Calculated properties

With rigid-ion Morse (force field), we obtain for SrCa4O5 (space group C2/m) (-1.6% biaxial strain in the (001) plane) a cell volume per atom of 14 Å3/atom.